Q: What does r2SCAN+rVV10 give for tetragonal CuGa₃As₂Te₂ (P4̄m2, #115)?
A: The shear modulus G is 36 GPa and the modulus of elasticity is 91 GPa.

Q: What does r2SCAN give for the (1 3 2) surface of orthorhombic Sc₆Au₅Cd (Cmmm, #65)?
A: The E_vac − EF is 3.76 eV.